Calculated properties

At the r²SCAN level, the Ti-Cl pair (Ti on Cu's site and Cl on Cu's site) in cubic Cu (Fm-3m) (108-site supercell, 4.58 Å apart, on lattice sites 4.37 Å apart, sharing 2 host neighbours) shows a relaxation volume difference ΔΩ_rel (pair minus sum of isolated defects) of 0.1 Å3, a greatest distance moved by a host atom of 0.11 Å, a Bader charge on Ti of 1.39 e, a shortest titanium-copper distance of 2.55 Å, a distance of the titanium atom from its nominal lattice position of 0.02 Å and a Bader charge on Cl of -0.61 e.